The initial uptake of tetrakis(ethylmethylamido)hafnium with no inhibitor on Si(100)-(2×1), with one OH and one H on each dimer, and every OH on the same side of the row versus amorphous SiO2 with 4.1 OH per nm² (precursor at 10 Pa) was studied in transition-state theory on optB88-vdW//r2SCAN+rVV10 (no better than guessing on published processes) (remark: r2SCAN+rVV10 missed its lab check on sticking probabilities; first steps on ideal surfaces, not a film's selectivity; one patch of a glass that a learned potential made; the slab has a lower form; this approach missed its lab check on selectivity; uptake on SiO2 may be too high; uptake on hydroxylated Si may be too high), where its log₁₀ of the hydroxylated Si-to-SiO2 uptake rate ratio at 150 °C equals 0.0, its log₁₀ of the hydroxylated Si-to-SiO2 uptake rate ratio at 250 °C equals 0.0 and its log₁₀ of the hydroxylated Si-to-SiO2 uptake rate ratio at 350 °C equals 0.0.